DFT results

With r2SCAN+rVV10, we obtain for Ca4Ni4Pb (C2/m) a volume per atom of 21.3 Å^3/atom.
Calculations on Mg2Zn3S2Se3 (Imm2) (+2% biaxial strain in the (010) plane) with DFT-PBEsol yield a volume per atom of 23.0 Å^3/atom.
With DFT-PBEsol, we obtain for FeCo6Ga3 (P21/m) (+3% axial strain in the [100] direction) a volume per atom of 11.3 Å^3/atom.
Calculations on LiCu4In (F-43m) with DFT-PBEsol yield a volume per atom of 13.7 Å^3/atom.
With PET-OMat-S (machine-learned potential), we obtain for Ba4GeBr10 (I4/m) a volume per atom of 37.2 Å^3/atom.
Calculations on Hf4PtGa (I422) with PET-OMAD-S (machine-learned potential) yield a volume per atom of 19.2 Å^3/atom.
Calculations on IrAl2 (Fm-3m) (-2% axial strain in the [111] direction) with DFT (r2SCAN) yield a volume per atom of 16.6 Å^3/atom.
With r2SCAN+D3(BJ)-ATM, we obtain for C2H2N2O (Pnma) (at 3 GPa) a volume per atom of 9.4 Å^3/atom.
With PET-OMat-S (machine-learned potential), we obtain for La3Cu7Pd2 (R-3m) a volume per atom of 17.7 Å^3/atom.
Calculations on MnIr4CuGe2 (P4/mmm) with DFT (r2SCAN) (remark: not the ground state) yield a volume per atom of 13.7 Å^3/atom.
Calculations on Pd4SnSb (P4mm) with DFT (r2SCAN) yield a volume per atom of 17.8 Å^3/atom.
With DFT-PBEsol, we obtain for YBa2Ag3O6 (P4/mmm) (at a pressure of 8 GPa) a volume per atom of 15.4 Å^3/atom.